- α-cristobalite SiO2(101) with single silanols (one OH per surface Si) at 4.9 per nm², reaction O-Sb(OEt)2* + H → O-Sb(OEt)(OCHMe)* + H2 (hydrogen abstraction by a radical; following O-H* + Sb(OEt)3 → O-Sb(OEt)2* + EtOH; the grafted Sb is bonded to one O of the surface), 1.63 nm² surface cell: r²SCAN+rVV10 zero-point correction to the activation barrier (from the adsorbed state) -0.08 eV, zero-point correction to the transition-state energy (relative to the separated reactants) -0.07 eV, zero-point correction to the adsorption energy before reaction 0.01 eV, zero-point correction to the reaction energy (from the separated reactants to the separated products) -0.12 eV
- H-terminated Ge(111), reaction Ga(CH3)3(g) + H* → Ga(CH3)2* + CH4(g) (exchange with a surface group; the two bonds swap partners) at a surface Ge atom, 1.25 nm² surface cell: r²SCAN+rVV10 zero-point correction to the activation barrier (from the adsorbed state) 0.01 eV, zero-point correction to the transition-state energy (relative to the separated reactants) 0.03 eV, zero-point correction to the adsorption energy before reaction 0.03 eV, zero-point correction to the reaction energy (from the separated reactants to the separated products) 0.09 eV